DFT results

quartz (silicon dioxide) [#154], substitutional gallium impurity at the silicon site complexed with a substitutional nitrogen impurity at the oxygen site, charge 0, C1 symmetry
functional: RPBE at r2SCAN's lattice
nitrogen–silicon bond distance in the defect center: 1.769 angstrom

Mn at the Σ9 (114)[1-10] symmetric tilt grain boundary in fcc Cu, substituting for Cu, 3.69 solute atoms per nm²
functional: DFT-LDA
remark: a lower structure may exist
Mn dopant magnetic moment: 3.36 Bohr magnetons

niobium metal (Nb) [#229], (110) surface plane, unreconstructed
functional: DFT (PBEsol)
remark: not checked against measurements
surface energy σ: 2.30 J/m^2
expt.: Nb (Im-3m): mean surface energy 2.1 J/m² (high temperature, printed temperature unit doubtful)

IGZO (InGaZnO4) [#10], substitutional iron impurity at the gallium site, with its cations ordered, net spin 4 μB at charge +1 and 5 μB at charge 0
functional: HSE06 hybrid DFT
mass-weighted structural difference ΔQ = (Σ m_i ΔR_i²)^½ between charge states +1 and 0: 1.89 amu^½ Å
largest atomic displacement between the +1 and 0 charge states: 0.19 angstrom

gas-phase dissociative ionization e⁻ + Ge(OEt)3 → Ge(OEt)2 + OEt⁺ (rearranged) + 2 e⁻
functional: ωB97M-V//ωB97X-D3(BJ)
remark: not checked against measurements
thermodynamic threshold (T = 0 K): 7.66 eV

gaseous InMe(OAc), name: (acetato)(methyl)indium
functional: ωB97X-D3(BJ)
center–ligand internuclear distance R(In–C): 2.182 angstrom
center–ligand internuclear distance R(In–O): 2.254 angstrom
C-In-O bond angle: 107 °
angle O-In-O: 58 °

gaseous Ge(tBu)Cl3⁻, doublet, anion of: (tert-butyl)trichlorogermane
functional: ωB97X-D3(BJ)
lowest integrated spin density on a single Cl atom (Hirshfeld partitioning): 0.07
maximum Hirshfeld atomic spin population for Cl: 0.19

an isolated pair of neutral Cu and Os atoms, lowest electronic state found
functional: scalar-relativistic r2SCAN
energy of the next electron configuration found above the lowest at 1.2 Å separation: 0.01 eV
energy of the next electron configuration found above the lowest at 1.3 Å separation: 0.11 eV
energy of the next electron configuration found above the lowest at 1.4 Å separation: 0.16 eV
energy of the next electron configuration found above the lowest at 1.5 Å separation: 0.03 eV
energy of the next electron configuration found above the lowest at 1.6 Å separation: 0.05 eV
energy of the next electron configuration found above the lowest at 1.8 Å separation: 0.03 eV